## rhombohedral Ge6 Sn1 (space group R-3m)
GFN1-xTB (tight binding) results
density of states within about 0.4 eV of the Fermi energy: 0.086 states/eV per atom

## monoclinic Ag1 Cu2 (space group Cm)
HSE06 results
density of states within about 0.4 eV of the Fermi energy: 0.235 states/eV per atom